Simulation summary

CaPbTe2 [P4/mmm], ion: Pb, by: vacancy, directions: 1 / a search for hops corrected in HSE06 (with a learned potential, which alone relaxed some or all structures) / migration barrier for Pb by vacancies along the easiest path, by HSE06 1.90 eV